{"formula": "orthorhombic SrCaMg4As2P2", "sg": "Cmmm", "xc": "r2SCAN meta-GGA", "volume [Å³ per atom]": 23}
{"formula": "rhombohedral RuIr3", "sg": "R-3m", "xc": "r2SCAN meta-GGA", "volume [Å³ per atom]": 14}
{"formula": "tetragonal Th2NBiO", "sg": "I-4m2", "xc": "DFT (PBEsol)", "volume [Å³ per atom]": 21}
{"formula": "TaRu3Ge2", "sg": "P4/mmm", "xc": "r²SCAN+SOC", "volume [Å³ per atom]": 14}